r²SCAN run on In2RhEu (Cmcm, orthorhombic) finished: formation energy = -0.66 eV atom⁻¹